First-principles data

compound; symmetry; functional; result; experiment
Ge2 O7 Sr3; #139; DFT-HSE06; calculated band gap 3.4 eV; -
Bi1 O6 Sc1 W1; #163; DFT-r2SCAN; "mean Bader basin volume (Bi) 17.8 Å³; mean Bader basin volume (Sc) 8.3 Å³; mean Bader basin volume (W) 8.6 Å³; mean Bader basin volume (O) 14.1 Å³"; -
Ba1 Br6 U1; #9; r2SCAN+rVV10 shifted to the HSE06 gap; "onset of direct absorption at 1 per μm 3.49 eV; calculated onset above band gap 0.45 eV; onset of direct absorption at 10 per μm 5.50 eV; direct absorption at 589 nm 0.00 per μm; efficiency of an ideal solar cell 0.5 μm thick by direct absorption 1.0 %"; -
hexagonal close-packed Pd; -; r2SCAN + spin-orbit coupling; "orbital moments (spins along c, Pd) 0.055 μB; orbital moments (spins along a, Pd) 0.056 μB"; -
Hf1 S5 Sn1 Tl2; #36; r2SCAN+rVV10; "electrons per atom (filled shells, Tl 6s) 1.9; band centre from the valence band top (filled shells, Tl 6s) -4.09 eV; electrons per atom (filled shells, Tl 6p) 1.0; electrons per atom (filled shells, Hf 5d) 2.6; electrons per atom (filled shells, Sn 5s) 1.2; band centre from the valence band top (filled shells, Sn 5s) -9.10 eV"; -
Al4 C2 S1 Se1; #82; DFT-r2SCAN; "field gradient Vzz (S) -3.16 ×10²¹ V/m²; field gradient's asymmetry (S) 0.00; quadrupole coupling size (S) 5.31 MHz; highest NQR line (S) 2.66 MHz"; -
C1 Cu1 La2 Ru1; #123; DFT-r2SCAN; "nearest neighbours (Ru–C) 1.94 Å; nearest neighbours (La–C) 2.65 Å; nearest neighbours (La–Cu) 3.28 Å"; -
O1 Zn1; #160; DFT-r2SCAN; "bulk over shear modulus 3.59; longitudinal sound speed 6.00 km/s; transverse sound speed 2.70 km/s; mean sound speed 3.05 km/s; Debye temperature 398 K; minimum lattice thermal conductivity 1.2 W/(m K)"; "O1 Zn1 (P63mc): longitudinal speed of sound = 6340 m/s, or 6.34 km/s, transverse speed of sound = 3 km/s; O1 Zn1 (wurtzite, P63mc): Debye temperature = 416 K (extrapolated to 0 K)"